Simulation summary

monoclinic hafnium oxide in P2$_1$/c, monoclinic, complex formed by an yttrium atom occupying a hafnium lattice site and a tungsten atom occupying a hafnium lattice site (YHf–WHf), charge 0, spin 1/2, about C1 symmetry, nucleus: Y with 7 O at 2.16 to 2.35 Å, part of the defect, 3.31 Å from the atom with the most spin; PBEsol on HSE06 geometries (remark: hardly checked against measurements for such a metal; the isotropic part lacks core polarization); isotropic HFCC of ⁸⁹Y -4.65 MHz; ⁸⁹Y dipolar hyperfine coupling constant T (A∥ = A$_{iso}$ + 2T) -0.39 MHz
bixbyite yttrium oxide, complex formed by an oxygen self-interstitial and an oxygen self-interstitial (O$_\text{i}$–O$_\text{i}$), charge -1, spin 1/2, about C1 symmetry, nucleus: Y with 7 O at 2.23 to 2.37 Å, 2.26 Å from the atom with the most spin; HSE06 (remark: this charge is never the stable one; the isotropic part lacks core polarization); isotropic HFCC of ⁸⁹Y 8.72 MHz; ⁸⁹Y dipolar hyperfine coupling constant T (A∥ = A$_{iso}$ + 2T) -0.48 MHz
zircon-type ZrSiO$_4$, complex formed by an yttrium atom occupying a zirconium lattice site and an yttrium atom occupying a zirconium lattice site (YZr–YZr), charge -1, spin 1/2, about Cs symmetry, nucleus: Y with 8 O at 2.22 to 2.47 Å, part of the defect, 2.47 Å from the atom with the most spin; HSE06 (remark: the isotropic part lacks core polarization); isotropic HFCC of ⁸⁹Y 2.92 MHz; ⁸⁹Y dipolar hyperfine coupling constant T (A∥ = A$_{iso}$ + 2T) 0.06 MHz